Simulation summary

We ran r2SCAN+rVV10 on r2SCAN geometries on one impact of a neutral 8 eV He atom on clean W(100) (incident along the normal, on a line that passes 0.53 Å from W at the top and 1.73 Å from W 1.5 Å below the top, slab at 0 K, at the moment of the greatest force on the projectile) (remark: not checked against measurements; one trajectory, not a mean) and found that its P.E. w.r.t. the resting slab and a non-interacting projectile is 6.83 eV.

When the surface reaction CH₃CH₂CHCH₂_ads → CH₃CHCHCH₂_ads + H_ads on single-crystal Ru(0001) is calculated with harmonic transition-state theory on rev-vdW-DF2 (remark: this method missed its lab check on barriers), the log10 of the rate constant of the forward reaction in s⁻¹ at 200 °C is 10.1, the log10 of the rate constant of the forward reaction in s⁻¹ at 300 °C is 10.7, the log10 of the rate constant of the forward reaction in s⁻¹ at 400 °C is 11.1, the log10 k_b (s⁻¹ per site, unit coverages) at 300 °C is 6.4 and the log10 of the fraction of gas-phase collisions with the surface that lead to reaction at 300 °C is 0.0.